Computed values

r2SCAN+rVV10 run on H-capped 4H-SiC(0001) with 1.0 H per nm² swapped for I (one H on every top Si before exchange), lateral cell area of 0.98 nm² (remark: from a provisional projection; on the hexagonally stacked one of this polytype's two terraces) finished: mean ICOHP for I-Si pairs where the added I binds to 1 Si = -5.38 eV, avg. I-Si bond order from ICOBI, added I on 1 Si = 0.89